Formula, System, Theory, Length of the new C-C bond in the product [Å]
otherwise H-covered diamond(110), "reaction C2H2(g) → C2H2* (addition to dangling bonds; one C atom bonds to the bare site) at a bare C atom, a neighbouring C bears H, 1.07 nm² cell", r²SCAN+rVV10, 1.57